| Crystal | Symmetry | Case | Method | Result | lab value |
|---|---|---|---|---|---|
| SnGeO4 | I-4m2 | - | HSE | length of lattice vector a 3.850 angstrom; c 9.658 angstrom; volumetric mass density 5.923 g cm⁻³; mean distance to the closest neighbouring atom 1.913 angstrom; mean interatomic distance between germanium and its 6 nearest neighbouring atoms 1.921 angstrom | - |
| trigonal Ag<sub>2</sub>GeSiY<sub>2</sub> | #164 | periodic 2/2 multilayer | HSE | volume 21.0 Å3/atom | - |
| cubic PbPt<sub>6</sub>Sn | #225 | periodic 1/1 multilayer | r²SCAN | computed bandgap energy 0.00 eV | - |
| K2ZnCdF6 | P4/mmm | 1 + 1 superlattice | SevenNet-0 (machine-learned potential) | bulk modulus B 59 GPa | - |
| tetragonal CoFeSc<sub>4</sub> | #97 | - | HISS | DOS within ~0.4 eV of E<sub>F</sub> 0.658 states/eV per atom | - |
| cubic SiZn<sub>2</sub> | #225 | - | OFR2 | DOS within ~0.4 eV of E<sub>F</sub> 0.218 states/eV per atom | - |
| orthorhombic S<sub>4</sub>VW | #35 | - | rev-vdW-DF2 | volume 17.6 Å3/atom | - |
| Y2Ni2Cu2ZnCd | Pc | 2 + 2 superlattice | SevenNet-0 (machine-learned potential) | bulk modulus B 76 GPa | - |
| rhombohedral As<sub>2</sub>BiSbSc<sub>4</sub> | #166 | periodic 1/1 multilayer | r2SCAN+rVV10 | DOS within ~0.4 eV of E<sub>F</sub> 0.201 states/eV per atom | - |
| tetragonal CrTi<sub>2</sub> | #139 | - | GGA-PBEsol | volume 14.5 Å3/atom | - |
| LaNiCu2 | R3m | - | GGA-PBEsol | formation energy from the elements -0.18 eV atom⁻¹ | - |
| orthorhombic NiScZn | #74 | - | r²SCAN | DOS within ~0.4 eV of E<sub>F</sub> 0.712 states/eV per atom | - |
| monoclinic Hf<sub>3</sub>Ni<sub>2</sub>Pt<sub>4</sub>Zr<sub>3</sub> | #6 | periodic 1/1 multilayer | GGA-PBEsol | DOS within ~0.4 eV of E<sub>F</sub> 0.723 states/eV per atom | - |
| trigonal CrMg<sub>2</sub>MoN<sub>4</sub> | #164 | periodic 2/2 multilayer | r²SCAN | volume 9.1 Å3/atom | - |
| monoclinic Al<sub>2</sub>PSbSi<sub>2</sub> | #6 | periodic 1/1 multilayer | r²SCAN | electron effective mass m* 0.29 m₀ | - |
| tetragonal AuZn<sub>3</sub> | #139 | - | PBEsol+D3 | computed bandgap energy 0.00 eV | AuZn3 (primitive cubic, Pm-3n): band gap = 0 eV (a metal, no gap) |